We ran SCAN+rVV10 on Zn₃As₂O₈ in No. 2 (remark: doubtful: it includes the strain energy of another functional's geometry) and found that its formation energy is -1.57 eV atom⁻¹. When Ag₅Al₆ in No. 12 is calculated with PET-OMat-S (machine-learned potential), the formation energy is -0.04 eV atom⁻¹. We ran rev-vdW-DF2 on LaPdCuSn2 in P4/nmm (remark: doubtful: it includes the strain energy of another functional's geometry) and found that its formation energy is -0.55 eV atom⁻¹. We ran r2SCAN on Zr2Ge in I4/mmm and found that its formation energy is -0.76 eV atom⁻¹. When Cs4Sb2O5 in Cm is calculated with SCAN+rVV10 (remark: doubtful: it includes the strain energy of another functional's geometry), the formation energy is -1.71 eV atom⁻¹. When Ti4Mn2FePd in I-4m2 is calculated with PBEsol, the formation energy is -0.42 eV atom⁻¹. When TiNi₄Al₅ in No. 123 is calculated with MACE-MPA-0 (machine-learned potential), the formation energy is -0.62 eV atom⁻¹. When MoWVReS₈ in No. 8 is calculated with r2SCAN+rVV10 (remark: doubtful: it includes the strain energy of another functional's geometry), the formation energy is -1.01 eV atom⁻¹.